According to hybrid DFT (HSE06), O(i) in monoclinic HfO2 (space group No. 14) (net magnetization 0 μB (q = 0), 1 μB (q = -1)) (remark: a lower electronic state was found; one charge is never the lowest (negative U); such values missed their lab check) has a reorganization energy in charge state 0, from the optimized geometry of charge state -1 of 2.91 eV. According to HISS, Pt(Si) in Si (net magnetization 1 μB (q = +1), 0 μB (q = 0)) (remark: the spin is unsure; such values missed their lab check) has a reorganization energy in charge state +1, from the optimized geometry of charge state 0 of 0.18 eV, a HR factor, q = +1, starting at the q = 0 geometry of 13, an effective mode energy in charge state +1, one-dimensional +1/0 configuration coordinate of 14 meV, a reorganization energy in charge state 0, from the optimized geometry of charge state +1 of 0.19 eV, a HR factor, q = 0, starting at the q = +1 geometry of 9.5 and an effective mode energy in charge state 0, one-dimensional +1/0 configuration coordinate of 20 meV. At the DFT (r2SCAN) level, Sn on Si's site in beta-Si3N4 (space group P63/m) (net spin 1 μB at charge -1 and 0 μB at charge -2) (remark: one charge is never the lowest (negative U); it has rearranged away from the named sites; such values missed their lab check) shows a reorganization energy in charge state -1, from the optimized geometry of charge state -2 of 1.12 eV and a reorganization energy in charge state -2, from the optimized geometry of charge state -1 of 2.69 eV. According to DFT (r2SCAN), Ga(Si) in alpha-quartz SiO2 (total magnetic moment 2 μB for q = +1 and 1 μB for q = 0, metastable configuration at q = 0) (remark: one charge would lose its carrier to a band; such values missed their lab check) has a reorganization energy in charge state +1, from the optimized geometry of charge state 0 of 0.37 eV, a HR factor, q = +1, starting at the q = 0 geometry of 4.0, an effective mode energy in charge state +1, one-dimensional +1/0 configuration coordinate of 29 meV, a reorganization energy in charge state 0, from the optimized geometry of charge state +1 of 0.39 eV, a HR factor, q = 0, starting at the q = +1 geometry of 4.4 and an effective mode energy in charge state 0, one-dimensional +1/0 configuration coordinate of 36 meV. According to DD-r2SCAN, Mo(Si) in 4H-SiC (space group No. 186) (Si(k) site, total magnetization 2 μ_B (q = 0) and 3 μ_B (q = -1)) (remark: the spin is unsure; such values missed their lab check) has a reorganization energy in charge state 0, from the optimized geometry of charge state -1 of 0.34 eV, a HR factor, q = 0, starting at the q = -1 geometry of 5.0, an effective mode energy in charge state 0, one-dimensional 0/-1 configuration coordinate of 58 meV, a reorganization energy in charge state -1, from the optimized geometry of charge state 0 of 0.28 eV, a HR factor, q = -1, starting at the q = 0 geometry of 4.5 and an effective mode energy in charge state -1, one-dimensional 0/-1 configuration coordinate of 52 meV. At the HISS level, interstitial H in wurtzite AlN (space group P63mc) (net spin 0 μB at charge +1 and 1 μB at charge 0, in a metastable form at charge 0) (remark: one charge is never the lowest (negative U); such values missed their lab check) shows a reorganization energy in charge state +1, from the optimized geometry of charge state 0 of 1.95 eV, a HR factor, q = +1, starting at the q = 0 geometry of 35, an effective mode energy in charge state +1, one-dimensional +1/0 configuration coordinate of 53 meV, an effective mode energy in charge state 0, one-dimensional +1/0 configuration coordinate of 42 meV and a photoluminescence linewidth at 0 K for recombination of a valence-band hole with the defect in charge state 0 of 0.73 eV. At the DFT (r2SCAN) level, Co on Hf's site in HfZrO4 (space group Pc) (net spin 3 μB at charge -2 and 2 μB at charge -3) (remark: such values missed their lab check) shows a reorganization energy in charge state -2, from the optimized geometry of charge state -3 of 1.26 eV, a HR factor, q = -2, starting at the q = -3 geometry of 48, an effective mode energy in charge state -2, one-dimensional -2/-3 configuration coordinate of 22 meV and an effective mode energy in charge state -3, one-dimensional -2/-3 configuration coordinate of 17 meV. At the HISS level, Nb(Ga) in GaN (net magnetization 1 μB (q = +1), 2 μB (q = 0)) (remark: such values missed their lab check) shows a reorganization energy in charge state +1, from the optimized geometry of charge state 0 of 0.71 eV, a HR factor, q = +1, starting at the q = 0 geometry of 12, an effective mode energy in charge state +1, one-dimensional +1/0 configuration coordinate of 57 meV, a reorganization energy in charge state 0, from the optimized geometry of charge state +1 of 0.69 eV, a HR factor, q = 0, starting at the q = +1 geometry of 12 and an effective mode energy in charge state 0, one-dimensional +1/0 configuration coordinate of 53 meV. According to DD-r2SCAN, Al(Ga)–V(O) in ZnGaInO4 (space group No. 10) (cation-ordered cell, O site with 1 Ga + 3 In neighbours and average bond length 2.15 Å, M = 0 μB at charge +2, M = 1 μB at charge +1) (remark: one charge is never the lowest (negative U); the pair isn't bound at some charges; such values missed their lab check) has a reorganization energy in charge state +2, from the optimized geometry of charge state +1 of 1.07 eV, a HR factor, q = +2, starting at the q = +1 geometry of 40, an effective mode energy in charge state +2, one-dimensional +2/+1 configuration coordinate of 22 meV, an effective mode energy in charge state +1, one-dimensional +2/+1 configuration coordinate of 21 meV and a photoluminescence linewidth at 0 K for recombination of a valence-band hole with the defect in charge state +1 of 0.46 eV. At the DD-r2SCAN level, Br on O's site in α-Al2O3 (space group R-3c) (net spin 0 μB at charge +1 and 1 μB at charge 0) (remark: one charge is never the lowest (negative U); such values missed their lab check) shows a reorganization energy in charge state +1, from the optimized geometry of charge state 0 of 3.27 eV.